Task: estimate the transition-state theory on HSE06-D3(BJ)//r2SCAN+rVV10 result for the reaction O-H* + HfCl4 → O-HfCl3* + HCl on dried amorphous SiO2 with 1.4 × 10¹⁴ free OH/cm² and strained, exposed surface Si (1.45 nm² surface unit cell, gas-phase pressure of 10 Pa) (remark: r2SCAN+rVV10 missed its lab check on sticking probabilities; a lower path may exist; one patch of a glass that a learned potential made; the slab has a lower form; with estimated vibrations).
Answer: log10 of the net rate per site in s⁻¹, ignoring competing reactions (150 °C) 2.4, log10 of the net rate per site in s⁻¹, ignoring competing reactions (250 °C) 3.3, log10 of the net rate per site in s⁻¹, ignoring competing reactions (350 °C) 2.8 and log10 of the net rate per site in s⁻¹, ignoring competing reactions (450 °C) 2.4

Task: estimate the transition-state theory on r2SCAN+rVV10 result for the reaction Ru(tmm)(CO)3 → Ru(tmm)(CO)2* + CO* (Ru(tmm)(CO)3 = tricarbonyl(trimethylenemethane)ruthenium) at a full inhibitor layer of 1-hexyne (bound by BuCCH → C6H9* + ½ H2; 6.1 per nm²) on bare copper(111) (1.48 nm² surface unit cell, gas-phase pressure of 10 Pa) (remark: not checked against measurements; a surface atom is drawn up, over an unknown barrier; from a constrained structure, not a true saddle; its electronic state is in doubt; the final products' energy is unknown; with estimated vibrations).
Answer: log10 of the net rate per site in s⁻¹, ignoring competing reactions (150 °C) -40.2, log10 of the net rate per site in s⁻¹, ignoring competing reactions (250 °C) -32.7 and log10 of the net rate per site in s⁻¹, ignoring competing reactions (350 °C) -27.6

Task: estimate the transition-state theory on r2SCAN+rVV10 result for the reaction HfCl4 → HfCl3* + Cl* at a full inhibitor layer of pyridine (bound by pyridine → C5H4N* + ½ H2; 4.5 per nm²) on TiN(100) (clean surface) (1.78 nm² surface unit cell, gas-phase pressure of 10 Pa) (remark: not checked against measurements; from a constrained structure, not a true saddle; other bonds change too; the inhibitors move aside, over an unknown barrier; the product can fall back, so it assumes a further step that takes 1 s; the top may be a constrained point on the way into the layer; the top may be too high; with estimated vibrations).
Answer: log10 of the net rate per site in s⁻¹, ignoring competing reactions (150 °C) -14.1

Q: What does transition-state theory on optB88-vdW//r2SCAN+rVV10 give for the reaction Mo(MeCp)(CO)2(NO) → Mo(CO)2(NO)* + MeCp* (Mo(MeCp)(CO)2(NO) = dicarbonyl(methylcyclopentadienyl)(nitrosyl)molybdenum) on a-Ta2O5 slab with 4.7 surface OH per nm² (1.27 nm² surface unit cell, gas-phase pressure of 10 Pa) (remark: r2SCAN+rVV10 missed its lab check on sticking probabilities; one patch of a glass that a learned potential made; the product can fall back, so it assumes a further step that takes 1 s; the saddle may be that of another motion; the slab has a lower form; with estimated vibrations)?
A: The log10 of the net rate per site in s⁻¹, ignoring competing reactions (150 °C) is -9.8, the log10 of the net rate per site in s⁻¹, ignoring competing reactions (250 °C) is -9.9, the log10 of the net rate per site in s⁻¹, ignoring competing reactions (350 °C) is -10.7 and the log10 of the net rate per site in s⁻¹, ignoring competing reactions (450 °C) is -11.2.

Q: What does transition-state theory on r2SCAN+rVV10 give for the reaction Ru(PhEt)(Et-chd·H)* + H2 → RuH(PhEt)* + Et-chd·H2 on hydroxylated monoclinic ZrO2(-111), with 4.5 bridging OH per nm², carrying the product of O-H* + Ru(PhEt)(Et-chd) → O-Ru(PhEt)(Et-chd·H)* (1.33 nm² surface unit cell, gas-phase pressure of 10 Pa) (remark: not checked against measurements; a lower path may exist; its electronic state is in doubt; the saddle may be that of another motion; with estimated vibrations)?
A: The log10 of the net rate per site in s⁻¹, ignoring competing reactions (150 °C) is -10.1, the log10 of the net rate per site in s⁻¹, ignoring competing reactions (250 °C) is -7.2, the log10 of the net rate per site in s⁻¹, ignoring competing reactions (350 °C) is -5.3 and the log10 of the net rate per site in s⁻¹, ignoring competing reactions (450 °C) is -3.8.

Q: What does transition-state theory on rev-vdW-DF2//r2SCAN+rVV10 give for the reaction [C6H6N]* + TaCl5 → Cl* + [C6H6N]TaCl4* at a full inhibitor layer of aniline (bound by aniline → C6H6N* + ½ H2; 2.7 per nm²) on bare tungsten(110) (1.48 nm² surface unit cell, gas-phase pressure of 10 Pa) (remark: not checked against measurements; an unconfirmed saddle; the product can fall back, so it assumes a further step that takes 1 s; with estimated vibrations)?
A: The log10 of the net rate per site in s⁻¹, ignoring competing reactions (250 °C) is -4.4, the log10 of the net rate per site in s⁻¹, ignoring competing reactions (400 °C) is -6.6 and the log10 of the net rate per site in s⁻¹, ignoring competing reactions (550 °C) is -7.9.

Task: estimate the transition-state theory on r2SCAN+rVV10 result for the reaction CH3S* + H2 → MeSH + H* at a full inhibitor layer of methanethiol (bound by MeSH → CH3S* + ½ H2; 6.3 per nm²) on bare Ru(0001) (1.57 nm² cell, gas at 10 Pa) (remark: this method missed its lab check on layers' densities and losses; the loss may only thin the layer).
Answer: log10 of the net rate per site in s⁻¹, ignoring competing reactions (150 °C) -9.0, log10 of the net rate per site in s⁻¹, ignoring competing reactions (250 °C) -6.0, log10 of the net rate per site in s⁻¹, ignoring competing reactions (350 °C) -3.9 and log10 of the net rate per site in s⁻¹, ignoring competing reactions (450 °C) -2.4

Task: estimate the transition-state theory on r2SCAN+rVV10 result for the reaction Hf(NMe2)4 → C8H23HfN4* + H* (by C-H scission; Hf(NMe2)4 = tetrakis(dimethylamido)hafnium) on RuO2(110) (clean surface) (1.18 nm² surface unit cell, gas-phase pressure of 10 Pa) (remark: this method missed its lab check on sticking probabilities; r2SCAN+rVV10's magnetism here may be an artefact; the product can fall back, so it assumes a further step that takes 1 s; with estimated vibrations).
Answer: log10 of the net rate per site in s⁻¹, ignoring competing reactions (150 °C) 0.8, log10 of the net rate per site in s⁻¹, ignoring competing reactions (250 °C) 0.6, log10 of the net rate per site in s⁻¹, ignoring competing reactions (350 °C) 0.5 and log10 of the net rate per site in s⁻¹, ignoring competing reactions (450 °C) 0.4

Q: What does transition-state theory on optB88-vdW//r2SCAN+rVV10 give for the reaction MoO2Cl2 → MoO2Cl* + Cl* at a full inhibitor layer of (dimethylamino)trimethylsilane (bound by SiMe3(NMe2) + F* → C2H6N* + SiC3H9F; 2.5 per nm²), less one molecule per cell, on amorphous HfO2 with 6.7 F per nm² (1.19 nm² cell, gas at 10 Pa) (remark: not checked against measurements; one patch of a glass that a learned potential made; the product can fall back, so it assumes a further step that takes 1 s; the slab has a lower form; with estimated vibrations)?
A: The log10 of the net rate per site in s⁻¹, ignoring competing reactions (250 °C) is -5.7, the log10 of the net rate per site in s⁻¹, ignoring competing reactions (400 °C) is -7.3 and the log10 of the net rate per site in s⁻¹, ignoring competing reactions (550 °C) is -8.4.

Q: What does transition-state theory on r2SCAN+rVV10 give for the reaction [C4H9O3P]H* + MoF6 → [C4H9O3P]MoF5* + HF at a full inhibitor layer of butylphosphonic acid (bound by BuPO3H2 → PC4H10O3* + ½ H2; 5.9 per nm²), less one molecule per cell, on bare molybdenum(110) (1.54 nm² surface unit cell, gas-phase pressure of 10 Pa) (remark: not checked against measurements; each molecule is taken to wait as the bound ion; from a constrained structure, not a true saddle; the adsorbed precursor is ionized, so this holds only at about one per cell; the reference layer relaxed to a lower form; the top may be a constrained point on the way into the layer; with estimated vibrations)?
A: The log10 of the net rate per site in s⁻¹, ignoring competing reactions (250 °C) is 1.3, the log10 of the net rate per site in s⁻¹, ignoring competing reactions (400 °C) is 3.6 and the log10 of the net rate per site in s⁻¹, ignoring competing reactions (550 °C) is 4.1.

Q: What does transition-state theory on r2SCAN+rVV10 give for the reaction O-H* + MoO2Cl2 → O-MoOCl2(OH)* on hydroxylated (0001) face of hexagonal La2O3 at an areal OH density of 10.0 nm⁻² (1.20 nm² surface unit cell, gas-phase pressure of 10 Pa) (remark: this method missed its lab check on sticking probabilities; a higher saddle may lie on the way; includes a surface proton's move; other bonds change too; the product can fall back, so it assumes a further step that takes 1 s; the saddle may be that of another motion; the slab has a lower form; the surface has many forms, and lower ones may exist; with estimated vibrations)?
A: The log10 of the net rate per site in s⁻¹, ignoring competing reactions (150 °C) is -9.1, the log10 of the net rate per site in s⁻¹, ignoring competing reactions (250 °C) is -7.3, the log10 of the net rate per site in s⁻¹, ignoring competing reactions (350 °C) is -6.1 and the log10 of the net rate per site in s⁻¹, ignoring competing reactions (450 °C) is -5.2.

Task: estimate the transition-state theory on optB88-vdW//r2SCAN+rVV10 result for the reaction N-H* + Hf(NMe2)4 → N-Hf(NMe2)3* + HNMe2 (Hf(NMe2)4 = tetrakis(dimethylamido)hafnium) at a full inhibitor layer of pinacolborane (bound by HBpin + H* → BC6H12O2* + H2; 1.7 per nm²) on a-Si3N4 with 4.3 NH2/nm² and 4.3 NH/nm² (1.16 nm² surface unit cell, gas-phase pressure of 10 Pa) (remark: not checked against measurements; its edge-sharing tetrahedra may be unusually reactive; one patch of a glass that a learned potential made; the slab has a lower form; with estimated vibrations).
Answer: log10 of the net rate per site in s⁻¹, ignoring competing reactions (150 °C) -13.3, log10 of the net rate per site in s⁻¹, ignoring competing reactions (250 °C) -12.4 and log10 of the net rate per site in s⁻¹, ignoring competing reactions (350 °C) -11.7